ordered W0.5Mo0.5Cr [P4/mmm, No. 123] by r2SCAN meta-GGA => m(W) -0.21 μ_B, m(Mo) -0.27 μ_B, m(Cr) 0.43 μ_B
Cu2MnGaS4 [I-42m, No. 121] by r2SCAN meta-GGA => m(Cu) -0.16 μ_B, m(Mn) 3.99 μ_B, m(S) -0.04 μ_B
Sc2Co5NiB2 [P4/mbm, No. 127] by r2SCAN meta-GGA => m(Sc) -0.15 μ_B, m(Ni) 0.83 μ_B, m(B) -0.06 μ_B
Ce3WO6Cl3 [P63/m, No. 176] by r²SCAN+U => m(Ce) 0.94 μ_B